Simulation summary

Mg4Ni3In8 (space group P-4m2); DFT-r2SCAN; nickel 3d density of states at the Fermi energy per eV per nickel atom: 0.60; indium 5s density of states at the Fermi energy per eV per indium atom: 0.12; indium 5p density of states at the Fermi energy per eV per indium atom: 0.39
Rb3Cu2HgCl9 (space group P-3m1); r2SCAN+rVV10; magnetization M: 0.00 μB/atom